transition-state theory on rev-vdW-DF2//r2SCAN+rVV10 gives the reaction O-H* + MoCl5 → O-MoCl4* + HCl at a full inhibitor layer of (dimethylamino)trimethylsilane (bound by SiMe3(NMe2) + H* → SiC3H9* + C2H7N; 2.0 per nm²) on β-Si3N4(0001) slab carrying 6.0 OH and 6.0 NH surface groups per nm² (1.50 nm² cell, gas at 10 Pa) (remark: not checked against measurements; from a constrained structure, not a true saddle; the slab has a lower form; with estimated vibrations) an Arrhenius activation energy of the surface reaction starting from the adsorbed state at 400 °C of 1.89 eV, a log10 of the first-order rate constant for reaction of the adsorbed species, in s⁻¹, at 400 °C of -2.0 and a log10 of the reaction probability at 400 °C of -16.9.